DFT results

Indium substituting for silicon in Li2Si (R-3m, #166) (1 in 8) was studied in r²SCAN+D3(BJ) (remark: doubtful: it includes the strain energy of another functional's geometry), where its substitution energy equals 0.32 eV.
Bismuth substituting for tungsten (site 3 of 3) in TaW3S8 (Pmm2, #25) (1 in 6) was studied in PET-OMAD-S (machine-learned potential) (remark: doubtful: it includes the strain energy of another functional's geometry), where its substitution energy equals 5.81 eV.
Ni substituting for Al in MnAl12 (Im-3) (1 in 24) was studied in GGA-PBEsol, where its substitution energy equals -0.31 eV.
Within SevenNet-l3i5+D3(BJ) (machine-learned potential), gallium substituting for tin (site 1 of 2) in ordered Mg0.5Cd0.5SnO3 (R3, #146) (1 in 8) is found to have a substitution energy of 0.78 eV.
Within PET-OMat-S+D3(BJ) (machine-learned potential), copper substituting for zinc (next to 4 S) in ordered Mg0.25Zn0.75S0.75Se0.25 (R3m, #160) (1 in 12) is found to have a substitution energy of 1.60 eV.
Within PET-OMat-S (machine-learned potential), lead substituting for lithium (6-fold site) in α-lithium nitride (1 in 24) is found to have a substitution energy of 1.93 eV.
Tellurium substituting for arsenic in Mg2AsH (P4/mmm, #123) (1 in 8) was studied in GGA-PBEsol, where its substitution energy equals 0.00 eV.
Within GGA-PBE, P substituting for S (site 2 of 2) in BiNb2SbS4 (P-3m1) (1 in 16) (remark: doubtful) is found to have a substitution energy of 1.04 eV.
Titanium substituting for zirconium (site 2 of 2) in Zr3Ta2C5 (C2/m, #12) (1 in 9) was studied in GGA-PBE, where its substitution energy equals 0.36 eV.
Within GGA-PBEsol, copper substituting for zinc (site 2 of 3) in ordered Cd0.25Zn0.75O (P3m1, #156) (1 in 12) is found to have a substitution energy of 2.56 eV.
Germanium substituting for aluminum in ordered In0.5GaAl0.5O3 (R3, #146) (1 in 4) was studied in PET-OMat-S (machine-learned potential), where its substitution energy equals 4.26 eV.
Within PBE+D3, barium substituting for potassium (10-fold site) in K4HgP2 (R-3m, #166) (1 in 16) (remark: doubtful) is found to have a substitution energy of -0.45 eV.
Yttrium substituting for barium in BaSrIn2O5 (Cc, #9) (1 in 4) was studied in PET-MAD-S 1.6 (machine-learned potential), where its substitution energy equals -1.09 eV.
Within GGA-PBEsol, N substituting for O in La2O3 (P6/mmm) (under +2% of biaxial strain in the (0001) plane, 1 in 18) is found to have a substitution energy of 5.40 eV.
Chlorine substituting for selenium in ordered Cd0.5Hg0.5Se0.5Te0.5 (R3m, #160) (1 in 7) was studied in SevenNet-l3i5 (machine-learned potential), where its substitution energy equals -0.39 eV.
Sb substituting for Hg in CdHgTe2 (R3m) (1 in 7) was studied in GGA-PBE (remark: doubtful), where its substitution energy equals 1.26 eV.
Cobalt substituting for iron in lithium iron(III) oxide (LiFeO2) (I4_1/amd, #141) (1 in 8) was studied in GGA-PBEsol, where its substitution energy equals 0.34 eV.
Germanium substituting for gallium (site 2 of 3) in Ga6AsN5 (P31m, #157) (1 in 18) was studied in MACE-MPA-0+D3(BJ) (machine-learned potential), where its substitution energy equals 0.97 eV.
Tin substituting for antimony in Ga2AlAs2Sb (Pmn2_1, #31) (1 in 4) was studied in PET-OMAD-S (machine-learned potential), where its substitution energy equals 0.80 eV.
Silver substituting for cadmium in wurtzite cadmium sulfide (1 in 18) was studied in r²SCAN, where its substitution energy equals 2.40 eV.
Within SevenNet-0 (machine-learned potential), chlorine substituting for selenium (site 1 of 2) in ordered W0.75Mo0.25SSe (Pmm2, #25) (1 in 8) (remark: doubtful: it includes the strain energy of another functional's geometry) is found to have a substitution energy of 0.22 eV.
Within WC, silicon substituting for gallium in Ga3Al3As3SbP2 (P31m, #157) (1 in 9) (remark: doubtful: it includes the strain energy of another functional's geometry) is found to have a substitution energy of 1.18 eV.
Within LDA, silver substituting for sodium in rock-salt sodium iodide (1 in 16) (remark: doubtful: it includes the strain energy of another functional's geometry) is found to have a substitution energy of 2.49 eV.
Phosphorus substituting for carbon in Ge3C (P-4m2, #115) (1 in 8) was studied in GGA-PBEsol, where its substitution energy equals -1.31 eV.
Bromine substituting for sulfur (next to 4 Hf and 1 Zr) in ordered Hf0.5Zr0.5GeS (P4mm, #99) (1 in 8) was studied in SCAN (remark: doubtful: it includes the strain energy of another functional's geometry), where its substitution energy equals 1.79 eV.
Selenium substituting for nitrogen (site 6 of 8) in ordered Ge1.5Si1.5N4 (Pm, #6) (1 in 16) was studied in GGA-PBE (remark: doubtful), where its substitution energy equals 4.35 eV.
Phosphorus substituting for germanium (site 2 of 3) in ordered Sn0.5Ge0.5 (P3m1, #156) (1 in 12) was studied in LDA, where its substitution energy equals 0.43 eV.
Within PET-OMAD-S+D3(BJ) (machine-learned potential), phosphorus substituting for selenium in ordered WS1.75Se0.25 (P3m1, #156) (1 in 4) is found to have a substitution energy of 0.73 eV.
Within GGA-PBE, Bi substituting for Ge (site 2 of 2) in HfZrGe2O8 (I-4) (1 in 4) (remark: doubtful: it includes the strain energy of another functional's geometry) is found to have a substitution energy of 3.46 eV.
Within PET-OMat-S+D3(BJ) (machine-learned potential), calcium substituting for strontium in ordered SrHf0.5Zr0.5O3 (I4/m, #87) (1 in 6) is found to have a substitution energy of 0.30 eV.
Within PET-OMat-S (machine-learned potential), Cd substituting for Al in LaYAl2O6 (R32) (1 in 8) is found to have a substitution energy of 7.18 eV.
Within SevenNet-l3i5 (machine-learned potential), silicon substituting for gallium in ordered Ga0.5Al0.5As0.5Sb0.5 (P3m1, #156) (1 in 9) is found to have a substitution energy of 0.90 eV.